Computed values

Within r²SCAN+D4, zirconium molybdenum oxide (ZrMo2O8) (space group C2/m) is found to have a net magnetic moment μ of 0.00 Bohr magnetons per atom.

yttrium cobalt telluride (Y4CoTe) (space group Pnma) was studied in r²SCAN+rVV10, where its net magnetic moment μ equals 0.00 Bohr magnetons per atom.